Computed values

Within r²SCAN, PtCu (Fd-3m) is found to have a density of 15.69 g/cm³, an energy above competing phases of 20 meV/atom, a cohesive energy of 4.94 eV/atom and a states at Fermi level of 0.55 per eV per atom. When PtCu (hongshiite, R-3m) is measured, the density is 15.63 g/cm³.
Within r²SCAN, melilite-type Ca2ZnGe2O7 is found to have a density of 4.10 g/cm³, an energy above competing phases of 29 meV/atom and a cohesive energy of 5.13 eV/atom.
Within r²SCAN, Th5Si4 (P6/mmm) is found to have a density of 9.46 g/cm³, an energy above competing phases of 0 meV/atom, a cohesive energy of 6.07 eV/atom and a states at Fermi level of 0.65 per eV per atom.
Within r²SCAN, ZrPtIn (F-43m) is found to have a density of 10.11 g/cm³, an energy above competing phases of 65 meV/atom, a cohesive energy of 5.46 eV/atom and a states at Fermi level of 1.26 per eV per atom.
orthorhombic LaFeO3 was studied in r2SCAN+U+rVV10, where its density equals 6.66 g/cm³. Measurements on it find a density of 6.63 g/cm³ (orthorhombic).
Within DFT-LDA, Sc2Ti3Si4 (Pnma) is found to have a density of 4.08 g/cm³, an energy above competing phases of 5 meV/atom and a states at Fermi level of 0.85 per eV per atom.
Al10C3N6 (R3m) was studied in r²SCAN, where its density equals 3.15 g/cm³, its energy above competing phases equals 49 meV/atom and its cohesive energy equals 5.67 eV/atom.
ScHfN2 (R-3m) was studied in r²SCAN, where its density equals 9.10 g/cm³, its cohesive energy equals 7.10 eV/atom and its states at Fermi level equals 0.22 per eV per atom.
HfGe2 (Amm2) was studied in r²SCAN, where its density equals 9.98 g/cm³, its energy above competing phases equals 61 meV/atom, its cohesive energy equals 5.13 eV/atom and its states at Fermi level equals 0.29 per eV per atom.
Li2Mg(CO3)2·2H2O (P2_1/c) was studied in r2SCAN+rVV10, where its density equals 2.34 g/cm³, its energy above competing phases equals 38 meV/atom and its cohesive energy equals 4.82 eV/atom.
Hf2TlH (P4/nmm) was studied in r²SCAN, where its density equals 12.82 g/cm³, its energy above competing phases equals 83 meV/atom, its cohesive energy equals 4.44 eV/atom and its states at Fermi level equals 0.45 per eV per atom.
Within r²SCAN, Mg2SnSe4 (P2/m) is found to have a density of 4.87 g/cm³, an energy above competing phases of 30 meV/atom and a cohesive energy of 3.39 eV/atom.
Within r²SCAN, alpha-LiFeO2-type LiInO2 is found to have a density of 5.86 g/cm³, an energy above competing phases of -42 meV/atom and a cohesive energy of 4.36 eV/atom.
Within r²SCAN, AgSnF5 (C2/c) is found to have a density of 4.62 g/cm³, an energy above competing phases of 2 meV/atom and a cohesive energy of 3.77 eV/atom.
Ge3Nb3O14 (P-1) was studied in r²SCAN, where its density equals 5.40 g/cm³, its energy above competing phases equals 129 meV/atom and its cohesive energy equals 5.74 eV/atom.
Fe2Ni3Al (P4/mmm) was studied in r²SCAN, where its density equals 7.62 g/cm³, its energy above competing phases equals 51 meV/atom, its cohesive energy equals 4.73 eV/atom and its states at Fermi level equals 0.46 per eV per atom.
Within r2SCAN+rVV10, Gd4Bi2O (Pmmn) is found to have a density of 9.80 g/cm³, an energy above competing phases of 113 meV/atom, a cohesive energy of 5.07 eV/atom and a states at Fermi level of 0.31 per eV per atom.
La4Ru12Rh3As49 (R-3) was studied in r²SCAN, where its density equals 7.55 g/cm³, its energy above competing phases equals 28 meV/atom and its cohesive energy equals 4.20 eV/atom.
Within r²SCAN, BaThRh2 (Pmmn) is found to have a density of 8.96 g/cm³, a cohesive energy of 5.34 eV/atom and a states at Fermi level of 0.427 per eV per atom.
Within r²SCAN, Na15CuSi16O16N16 (P1) is found to have a density of 3.02 g/cm³, an energy above competing phases of 27 meV/atom and a cohesive energy of 5.26 eV/atom.
TlSr4O5 (I4/m) was studied in r²SCAN, where its density equals 6.19 g/cm³, its energy above competing phases equals 41 meV/atom, its cohesive energy equals 4.85 eV/atom and its states at Fermi level equals 0.13 per eV per atom.
Within GGA-PBEsol, La6NbO12 (R-3) is found to have a density of 6.24 g/cm³, an energy above competing phases of 42 meV/atom and a states at Fermi level of 0.56 per eV per atom.
Within r2SCAN+rVV10, CaO2 (Pnnm) is found to have a density of 3.31 g/cm³ and a cohesive energy of 4.79 eV/atom. When CaO2 (I4/mmm) is measured, the density is 3.23 g/cm³.
Within r²SCAN, Ni2BeB3 (Cmcm) is found to have a density of 5.69 g/cm³, an energy above competing phases of 173 meV/atom, a cohesive energy of 5.36 eV/atom and a states at Fermi level of 0.27 per eV per atom.